According to PET-OMat-S (machine-learned potential), Au3Pd4Sn2 (No. 164) has a lowest zone-center optical phonon frequency (negative if imaginary) of 41.22 cm-1. According to PET-OMAD-S (machine-learned potential), Cs2HgGeCl6 (Amm2) has a lowest zone-center optical phonon frequency (negative if imaginary) of 34.55 cm-1. At the MACE-MPA-0 (machine-learned potential) level, titanium orthosilicate (No. 109) shows a lowest zone-center optical phonon frequency (negative if imaginary) of 152.9 cm-1. According to DFT (PBE), CaCu2O2 (No. 141) (keeping the SrCu2O2 lattice) has a lowest zone-center optical phonon frequency (negative if imaginary) of -120.1 cm-1, a one-third of the trace of the high-frequency dielectric tensor of 6.032 and a directionally averaged long-wavelength refractive index of 2.456. According to GFN1-xTB (tight binding), wurtzite indium(III) arsenide (No. 186) has a lowest zone-center optical phonon frequency (negative if imaginary) of 15.01 cm-1. According to MACE-MPA-0 (machine-learned potential), In6PAs2Sb3 (No. 8) has a lowest zone-center optical phonon frequency (negative if imaginary) of 13.77 cm-1. At the DFT (PBEsol) level, NaSbTe2 (P3m1) shows a lowest zone-center optical phonon frequency (negative if imaginary) of 39.12 cm-1. At the PET-OMat-S (machine-learned potential) level, RbZn2Al2 (I4/mmm) (remark: doubtful: it relaxed to a cell whose proportions differ from the given one's by over 8%) shows a lowest zone-center optical phonon frequency (negative if imaginary) of 37.51 cm-1. At the DFT-LDA level, SnZnSe2 (No. 123) shows a lowest zone-center optical phonon frequency (negative if imaginary) of -126.5 cm-1. According to DFT (PBEsol), zirconium silicon sulfide (No. 129) ((001) plane strained biaxially by +2.4%, remaining dimensions unchanged) has a lowest zone-center optical phonon frequency (negative if imaginary) of 122.8 cm-1. According to PET-OMat-S (machine-learned potential), MoTi2VO8 (No. 35) has a lowest zone-center optical phonon frequency (negative if imaginary) of -115.9 cm-1. At the DFT (PBEsol) level, LiAlS2 (P3m1) shows a lowest zone-center optical phonon frequency (negative if imaginary) of 78.80 cm-1. According to MACE-MPA-0 (machine-learned potential), FeRhNi2 (No. 216) has a lowest zone-center optical phonon frequency (negative if imaginary) of 156.2 cm-1. At the PBE+D3(BJ) level, Mg2AsCl (R3m) shows a lowest zone-center optical phonon frequency (negative if imaginary) of 60.08 cm-1. According to PET-MAD-S 1.6 (machine-learned potential), NbWTi2O8 (Cm) has a lowest zone-center optical phonon frequency (negative if imaginary) of 106.0 cm-1. At the SevenNet-l3i5 (machine-learned potential) level, Ca2BiNbO6 (No. 25) shows a lowest zone-center optical phonon frequency (negative if imaginary) of -123.9 cm-1. According to DFT (PBE), Pb2HfTiO6 (I4/m) has a lowest zone-center optical phonon frequency (negative if imaginary) of -70.72 cm-1 and a one-third of the trace of the high-frequency dielectric tensor of 7.302. At the MACE-MPA-0 (machine-learned potential) level, Ag2PbAsI (No. 156) ((0001) in-plane biaxial strain of +1.5%) shows a lowest zone-center optical phonon frequency (negative if imaginary) of 18.40 cm-1. According to MACE-MPA-0 (machine-learned potential), ordered Sn0.25Ge0.25Si0.5O2 (No. 6) has a lowest zone-center optical phonon frequency (negative if imaginary) of 152.3 cm-1. According to DFT (PBE), ScCu2 (No. 139) ((001) in-plane biaxial strain of +1.6%) has a lowest zone-center optical phonon frequency (negative if imaginary) of 138.8 cm-1. According to SevenNet-0 (machine-learned potential), Ga3V3As8 (No. 174) has a lowest zone-center optical phonon frequency (negative if imaginary) of -77.42 cm-1. According to PET-OMat-S (machine-learned potential), Co2Ni2Ag (No. 166) has a lowest zone-center optical phonon frequency (negative if imaginary) of 59.09 cm-1. At the DFT-LDA level, a 2D form of ordered In0.5Ga0.5S shows a lowest zone-center optical phonon frequency (negative if imaginary) of 54.30 cm-1. At the PET-OMat-S (machine-learned potential) level, CoCu (No. 129) shows a lowest zone-center optical phonon frequency (negative if imaginary) of 131.5 cm-1.